Computed values

[optB88-vdW//rev-vdW-DF2] NiCl2* on Si-terminated NiSi2(111) precovered by CH3* at 5.2 nm⁻², 1.15 nm² of surface per periodic cell (remark: the same calculation in rev-vdW-DF2 missed its lab check on clean surfaces; an adsorbed state may be short-lived; it may split as it lands): adsorption energy (negative if bound) = -3.02 eV, change in adsorption energy from the clean surface (positive if weaker) = 0.16 eV
[rev-vdW-DF2] Ru(Me-amd)2(CO)2 adsorbed on Ru(0001) precovered with 23.9 B per nm², 1.59 nm² cell, Me-amd: N,N'-dimethylacetamidinate (remark: this method missed its lab check on clean surfaces; the surface itself rearranges; the search may have missed a lower arrangement of the layer): adsorption energy (negative if bound) = -2.92 eV
[RPBE//rev-vdW-DF2] I(ads) on Rh(111) precovered with C5H5 at 1.9 groups/nm², 1.57 nm² of surface per periodic cell (remark: the same calculation in rev-vdW-DF2 missed its lab check on clean surfaces): adsorption energy (negative if bound) = -2.55 eV
[rev-vdW-DF2] SiH3Cl_ad on the CoSi(100) facet terminated by both Co and Si and already bearing CO at a surface density of 3.4 nm⁻², 1.17 nm² of surface per periodic cell (remark: this method missed its lab check on clean surfaces; it may split as it lands): adsorption energy (negative if bound) = -1.68 eV
[RPBE//rev-vdW-DF2] CH3CH2OH adsorbed on Mo(110) precovered with 1.7 C6H6 per nm², 1.75 nm² cell (remark: the same calculation in rev-vdW-DF2 missed its lab check on clean surfaces): adsorption energy (negative if bound) = 0.22 eV
[RPBE//rev-vdW-DF2] SiCl4 adsorbed on Si-terminated CoSi2(111) precovered with 3.4 acac per nm², 1.49 nm² cell, acac: acetylacetonate (remark: the same calculation in rev-vdW-DF2 missed its lab check on clean surfaces; the surface itself rearranges; the layer rearranges into a lower form than its reference; the layer has a lower arrangement that the search missed): adsorption energy (negative if bound) = 0.18 eV
[optB88-vdW//rev-vdW-DF2] Ir(MeCp)(cod) adsorbed on Ir(100), cod: 1,5-cyclooctadiene (remark: the same calculation in rev-vdW-DF2 missed its lab check): adsorption energy (negative if bound) = -1.71 eV, formation energy (against Ir(s), CH4(g) and H2(g)) = 13.07 eV
[r²SCAN+rVV10//rev-vdW-DF2] CH3OH adsorbed on Al-terminated D023-ZrAl3(110) (remark: the same calculation in rev-vdW-DF2 missed its lab check): adsorption energy (negative if bound) = -0.87 eV, formation energy (against CH4(g), H2O(g) and H2(g)) = 0.41 eV
[RPBE-D3//r²SCAN+rVV10] RuO4/hydroxylated β-Ga2O3(010) with terminal and bridging OH coverages of 5.8 and 5.8 nm⁻² respectively, undissociated, 0.73 molecules/nm² (remark: not checked against measurements): adsorption energy (negative if bound) = -0.51 eV
[rev-vdW-DF2] SiH3N(CH3)2 adsorbed on a silicon-terminated C54 TiSi2(111) surface already carrying 8.8 CH3 per square nanometer, 1.36 nm² of surface per periodic cell (remark: this method missed its lab check on clean surfaces; the surface itself rearranges; an adsorbed state may be short-lived; it may split as it lands; may include a further rebuilding of the surface): adsorption energy (negative if bound) = -0.35 eV
[RPBE-D3//r²SCAN+rVV10] SiH(NMe2)3 adsorbed on Si0.5Ge0.5(100)-(2×1), with one Cl on each dimer atom, undissociated, 0.82 molecules/nm² (remark: not checked against measurements; the gap nearly closes, so it's sensitive to the cell and method; one random arrangement of the alloy): adsorption energy (negative if bound) = -0.47 eV
[RPBE//rev-vdW-DF2] Al(N(CH3)2)2(Me-amd) adsorbed on Al/Cu-terminated θ-CuAl2(101), Me-amd: N,N'-dimethylacetamidinate (remark: the same calculation in rev-vdW-DF2 missed its lab check): adsorption energy (negative if bound) = -0.13 eV, formation energy (against Al(s), CH4(g), NH3(g) and H2(g)) = 8.59 eV
[rev-vdW-DF2] SiCl4 adsorbed on Si-terminated tetragonal MoSi2(112) precovered with 3.6 (Cp) per nm², 1.65 nm² of surface per periodic cell (remark: this method missed its lab check on clean surfaces; the search may have missed a lower arrangement of the layer): adsorption energy (negative if bound) = -0.37 eV
[ωB97M-V//r²SCAN+rVV10] CF adsorbed on bare monoclinic HfO2(-111), coverage 0.76 per nm², intact (remark: not checked against measurements; at best metastable, as a reacted form is lower in r2SCAN+rVV10; a bond of the surface opens): adsorption energy (negative if bound) = -2.28 eV
[rev-vdW-DF2//r²SCAN+rVV10] acetylacetone (enol) adsorbed on Ge(111), with one H on each top Ge atom, undissociated, 0.80 molecules/nm² (remark: not checked against measurements): adsorption energy (negative if bound) = -0.34 eV
[rev-vdW-DF2//r²SCAN+rVV10] aniline adsorbed on β-Si3N4(10-10) with 4.5 NH2 and 4.5 NH per nm², undissociated, 0.76 molecules/nm² (remark: not checked against measurements): adsorption energy (negative if bound) = -0.79 eV